compound, symmetry, system, functional, remark, result
hafnon (hafnium orthosilicate), -, "fluorine–hydrogen complex (F(O)–H(i)), charge +1, spin 1/2, about C1 symmetry, nucleus: H with 2 O at 1.82 to 2.06 Å, 1 Si at 1.98 Å and 1 F at 2.01 Å, part of the defect and with the most spin", HSE, this charge is never the stable one, ¹H Fermi contact coupling 1224 MHz; axial component b of the ¹H hyperfine tensor (with A∥ = a + 2b) 4.96 MHz; N↑ − N↓ in the atom's Voronoi cell 0.634 electrons; s-projected spin magnetization within the atom's PAW sphere 0.322 electrons; Np↑ − Np↓ in the atom's PAW sphere 0.002 electrons
anatase (titania), -, "aluminum–hydrogen complex (Al(Ti)–H(i)), charge +1, spin 1/2, about Cs symmetry, nucleus: H with 1 O at 0.98 Å, part of the defect, 3.83 Å from the atom with the most spin", r2SCAN on HSE06 geometries, "a lower, rearranged state exists", ¹H Fermi contact coupling -0.55 MHz; axial component b of the ¹H hyperfine tensor (with A∥ = a + 2b) 1.14 MHz; N↑ − N↓ in the atom's Voronoi cell 0.000 electrons
monoclinic zirconium oxide, #14, "niobium–hydrogen complex (Nb(Zr)–H(i)), charge +1, spin 1/2, about C1 symmetry, nucleus: H with 1 O at 0.98 Å and 1 Nb at 2.34 Å, part of the defect, 2.34 Å from the atom with the most spin", DD-PBE0 on HSE06 geometries, -, ¹H Fermi contact coupling 16.3 MHz; axial component b of the ¹H hyperfine tensor (with A∥ = a + 2b) 5.34 MHz; N↑ − N↓ in the atom's Voronoi cell 0.017 electrons